{"formula": "SiC", "sg": "F-43m", "case": "W on Si's site at the C core of the Lomer edge dislocation, Burgers vector 1/2⟨110⟩, line along ⟨110⟩, glide plane (001), core structure: 5/7 ring, one defect per 12.3 Å of line", "xc": "HSE06 on r²SCAN geometries", "remark": "the same calculation in r2SCAN missed its lab check in Si; may be much too strong, as the cell's other dislocations add to the shear; the crystal between the cell's cores is strongly sheared", "defect–dislocation binding energy at E_F = E_V + 0.34 eV, positive for attraction [eV]": 0.83, "defect–dislocation binding energy at E_F = E_V + 2.18 eV, positive for attraction [eV]": 1.70}